Within HSE06 ΔSCF on r²SCAN geometries, an O atom (neighbours Ga at 1.89 Å (which has 4 O), Ga at 1.91 Å (4 O), Zn at 2.08 Å (4 O), Zn at 2.14 Å (4 O); 2.8 Å from the defect) at an O vacancy (charge 0; the missing O was bonded to 2 Ga and 1 Zn; nearest metals Ga at 1.3 Å, Zn at 1.9 Å, Ga at 2.5 Å, Ga at 3.1 Å and Zn at 3.4 Å) in InGaZnO4 in the amorphous state (remark: not checked against measurements; a learned potential made the glass) is found to have an O 1s core-level shift (CLS) from the mean O binding energy in the pristine film of 1.08 eV.
MoO2Cl2 adsorbed on a full inhibitor layer of (dimethylamino)trimethylsilane (bound by SiMe3(NMe2) → SiC3H9* + C2H6N*; 0.7 per nm²) on dried a-SiO2 substrate with strained Si exposed at the surface and free OH at 1.4 groups/nm² (1.45 nm² supercell) was studied in optB88-vdW//r²SCAN+rVV10 (remark: not checked against measurements; one patch of a glass that a learned potential made; the slab has a lower form), where its adsorption energy for molecular (undissociated) adsorption, negative if favorable equals -1.00 eV.